formula; symmetry; system; method; remark; result
hydroxylated ZrO2 (monoclinic) (001), 7.5 bridging OH/nm^2; -; "reaction O-Hf(C5H5)(NMe2)2* + H2O → O-Hf(C5H5)(NMe2)(OH)* + HNMe2 (co-reactant's ligand exchange; following O-H* + HfCp(NMe2)3 → O-Hf(C5H5)(NMe2)2* + HNMe2; the grafted Hf is bonded to two O and one OH of the surface), 1.07 nm² cell"; RPBE//r2SCAN+rVV10; "r2SCAN+rVV10 missed its lab check on barriers; a higher saddle may lie on the way; the barrier may be largely the molecule's release from another site; the saddle may be that of another motion"; "kinetic barrier, largest minimum-to-TS energy rise 0.83 eV; E_TS − E(separated reactants) 0.62 eV; E_a,rev (largest minimum-to-saddle rise) 0.55 eV"
Ru; No. 194; free-standing 2.99 nm thick (0001) film, 14 atomic layers, with 7.9 H atoms/nm² adsorbed in an ordered layer on the top face; r2SCAN; this method missed its lab check on elements' work functions; (Φ_top + Φ_bottom)/2 5.04 eV
InAlP2 (P-4m2) doped with cadmium to 3.4×10²⁰ cm⁻³ (3.12% of the indium sites); -; ordered alloy, periodic array of neutral dopants, at the undoped r2SCAN lattice, no spin-orbit coupling; r2SCAN; the same calculation in HSE06 missed its lab check; "optical (conductivity) effective mass of holes in the c direction (undoped host, RBA, same carrier density) 0.715 m0; rigid-band in-plane (⊥ c) optical effective mass of the undoped host at the same hole density 0.541 m0"
hydroxylated ZnO(10-10) surface of wurtzite with 3.0 terminal OH, 3.0 bridging OH and 3.0 H2O molecules per nm²; -; adsorbed product of the step O-H* + Hf(NMe2)4 → O-Hf(NMe2)3* + HNMe2, coverage 0.75 per nm²; r2SCAN on r2SCAN+rVV10 geometries; the product may have lower forms; adsorbate-induced vacuum level shift relative to the adsorbate-free surface 0.10 eV
α-cristobalite SiO2(101) at a hydroxyl coverage of 4.9 nm⁻² (one OH per silanol Si); -; "reaction O-Al(OMe)2* + H2O → O-Al(OH)(OMe)* + MeOH (co-reactant's ligand exchange; following O-H* + Al(OMe)3 → O-Al(OMe)2* + MeOH; the grafted Al is bonded to one O and one OH of the surface), 1.63 nm² cell"; transition-state theory on HSE06-D3(BJ)//r2SCAN+rVV10 with a ωB97M-V cluster correction; "r2SCAN+rVV10 missed its lab check on barriers; the products lie above the transition state"; "log10 of the reaction rate per free site (s⁻¹) from the gas phase at 1 Torr and 400 °C 4.9; log10 of the rate constant (s⁻¹) for reaction from the adsorbed state at 100 °C 7.2; log10 of the rate constant (s⁻¹) for reaction from the adsorbed state at 200 °C 8.2; log10 of the rate constant (s⁻¹) for reaction from the adsorbed state at 300 °C 8.8; log10 of the rate constant (s⁻¹) for reaction from the adsorbed state at 400 °C 9.2"
amorphous phase of In-Ga-Zn-O with 10:1:1 cation stoichiometry; -; "O atom (of a hydroxyl; neighbours In at 2.16 Å (which has 6 O), In at 2.22 Å (5 O), In at 2.46 Å (6 O); H at 0.970 Å; 0.97 Å from the defect) at interstitial H (charge +1; as a hydroxyl; nearest metals In at 2.5 Å, In at 2.6 Å, In at 2.6 Å, In at 2.8 Å and In at 3.1 Å)"; LAK with a full core hole on r2SCAN geometries; "such values missed their lab check; a learned potential made the glass; includes a lasting rearrangement of the glass"; "oxygen K-edge absorption threshold shift ΔE relative to the same atom in the absence of the defect 1.79 eV; O K-edge XANES centroid shift (same atom, with defect minus without) 0.76 eV"
rhombohedral LaAlO3; No. 167; Sr–Mg complex (Sr_La–Mg_Al), in its lowest form at each charge; HSE06; "rough, as the host's stress is far from linear; the pair may not be bound; not checked against measurements"; "shift of the defect formation energy on -1.5% hydrostatic volume change, q = -2, Fermi level pinned at the valence band maximum 153 meV; shift of the defect formation energy on +1.5% hydrostatic volume change, q = -2, Fermi level pinned at the valence band maximum -155 meV; ΔE_form (+2% biaxial strain, (001) plane, q = -2, E_F at VBM) -486 meV; ΔE_form (-1% strain, uniaxial stress ∥ [100], q = -2, E_F at VBM, most stable orientation) -133 meV; ΔE_form (+1% strain, uniaxial stress ∥ [100], q = -2, E_F at VBM, most stable orientation) -114 meV"
rutile GeO2; P42/mnm; W on Ge's site, net spin 0 μB at charge +2 and 1 μB at charge +1; HSE06; such values missed their lab check; free-to-bound emission linewidth at 0 K (electron capture in charge state +2) 0.58 eV
normal spinel MgAl2O4; -; Pd replacing Al (Pd_Al), with the pure elements as reservoirs; r2SCAN with HSE06 band edges; not checked against measurements; "formation energy ΔE_f with the Fermi level at the center of the bandgap 7.82 eV; equilibrium charge state for a mid-gap Fermi level 0.00 e"
amorphous phase of In-Ga-Zn-O with 1:2:1 cation stoichiometry; -; "In atom (neighbours O at 2.16, 2.16, 2.19, 2.24, 2.32 and 2.50 Å; nearest metal Zn at 2.99 Å), defect-free, quenched sample 7"; LAK ΔSCF on r2SCAN geometries; "not checked against measurements; a learned potential made the glass"; ΔBE(In 3d) relative to the In mean in the defect-free film 0.63 eV
HfBr2(a) → HfBr(a) + Br(a) on HfN(100)-Hf/N; -; -; RPBE//rev-vdW-DF2; this method puts whole depositions too far uphill; reaction energy relative to isolated adsorbed species, without coadsorbate interactions 0.66 eV
MoCl4* → MoCl3* + Cl* on Si-terminated Mo3Si(110) with 8.9 Si/nm² preadsorbed; -; 1.35 nm² cell; harmonic transition-state theory on RPBE//rev-vdW-DF2; "no saddle was found on the path; may be too fast, as any rise to the separated fragments isn't counted"; "200 °C forward rate constant, log10(k/s⁻¹) 13.0; 300 °C forward rate constant, log10(k/s⁻¹) 13.1; 400 °C forward rate constant, log10(k/s⁻¹) 13.1; base-10 logarithm of the reactive sticking coefficient at 300 °C -1.4"
an O vacancy near the interface of GeO2 on Ge(001); -; 0.9 Å into the amorphous GeO2 from interface 2, at a site bonded to 2 Ge; HSE06; one site in one model; "total spin magnetisation in charge state +1 1 μB; nearest Ge–Ge spacing across the vacancy for q = +1 4.80 Å; maximum on-site spin moment from Hirshfeld partitioning, on Ge, charge state +1 0.30 μB"
elementary step (CH3)2NNH2* → N(CH3)2* + NH2* on Ir(111) at an Cl precoverage of 7.8 nm⁻²; -; 1.03 nm² cell; rev-vdW-DF2; "this method missed its lab check on clean surfaces' barriers; the barrier may be too high, as the path starts above the reactants' lowest state; the saddle has no imaginary mode on a rigid slab; the layer rearranges into a higher form than its reference, and a lower one may exist; the search may have missed a lower arrangement of the layer"; "forward activation barrier from the adsorbed reactant 1.53 eV; transition-state destabilisation relative to the clean surface, both energies referenced to the gas (positive = less stable) 1.82 eV"
the gas-phase dissociation PdCp2⁻ (rearranged) → PdCp + Cp⁻; -; -; ωB97M-V//ωB97X-D3(BJ); "not checked against measurements; a structure keeps a stray imaginary mode"; energy change on dissociation at 0 K 1.95 eV
O vacancy decorated with 2 F atoms in the interfacial region of Al2O3 on cation-terminated In0.5Ga0.5As(001); -; 0.1 Å into the In0.5Ga0.5As from interface 1, the upper cation-terminated (001) face of In0.5Ga0.5As against Al2O3; HSE06; "one site in one model; a nearby site is lower; a lower state of another sort isn't counted; not checked against measurements"; "binding energy (positive if bound) relative to 2 separate atoms of interstitial F 4.3 Å into the amorphous Al2O3 (Fermi level at the VBM of In0.5Ga0.5As) 1.33 eV; binding energy (positive if bound) relative to 2 separate atoms of interstitial F 4.3 Å into the amorphous Al2O3 (Fermi level at mid-gap of In0.5Ga0.5As) 0.81 eV; binding energy (positive if bound) relative to 2 separate atoms of interstitial F 4.3 Å into the amorphous Al2O3 (Fermi level at the CBM of In0.5Ga0.5As) 0.29 eV"